Within AM05, honeycomb sodium iridate (remark: without LO-TO splitting) is found to have a top optical phonon of 542 cm⁻¹.

halite (table salt) was studied in HSEsol, where its highest phonon at Γ with LO-TO splitting equals 261 cm⁻¹ and its LO phonon at Γ equals 261 cm⁻¹. Measurements on it find a zone-centre LO phonon of 264 cm⁻¹ (rock-salt, single crystal, from assignment of second-order Raman spectra).

Within PBE0, perovskite YFO is found to have a calculated least direct gap of 4.41 eV. Measurements on it find a band gap of 2.6 eV (n-type).

Within BEEF-vdW, with its ensemble's spread, dicobalt boride (Co2B) in I4/mcm, no. 140 is found to have an energy of formation of -0.20 eV per atom.